{"formula": "NaAlTe2", "sg": "R3, #146", "xc": "G0W0@r2SCAN (with r2SCAN's spin-orbit coupling added)", "calculated min. direct gap (G0W0, incl. SOC) [eV]": 3.54, "lowest direct bandgap relative to the fundamental bandgap (one-shot GW with spin-orbit interaction) [eV]": 0.00}
{"formula": "NbSCl", "sg": "P63mc, #186", "xc": "HSE06+D3", "calculated minimum vertical gap between the valence and conduction bands [eV]": 1.75, "calculated band gap with SOC [eV]": 1.26, "crystallographic density Dx [g/cc]": 4.88, "energy relative to the most stable decomposition products [meV per atom]": 62}
{"formula": "Mn4ScN5", "sg": "C2/m", "case": "neutral N vacancy, N-rich", "xc": "r²SCAN", "E_f [eV]": 0.60}
{"formula": "CaIrSi", "sg": "P4/nmm", "xc": "PBEsol", "crystallographic density Dx [g/cc]": 7.48, "energy relative to the most stable decomposition products [meV per atom]": 7, "density of states at the Fermi energy [per eV per atom]": 0.51}
{"formula": "CrAl3C3", "sg": "P63/mmc, #194", "case": "compare: mixture", "xc": "RPBE against the same mixture relaxed again", "RPBE energy relative to the mixture of competing phases [meV per atom]": 127}
{"formula": "Ag2InAlTe4", "sg": "I-42m, #121", "xc": "HSE06+D3", "formation energy [eV per atom]": -0.33}
{"formula": "Sc9Bi5O5", "sg": "P-1", "xc": "r2SCAN+rVV10", "cell volume per atom [Å3/atom]": 19.4}
{"formula": "cotunnite-type SnCl2", "sg": "Pnma", "case": "(100) surface", "xc": "r2SCAN+rVV10", "surface energy [J m-2]": 0.26}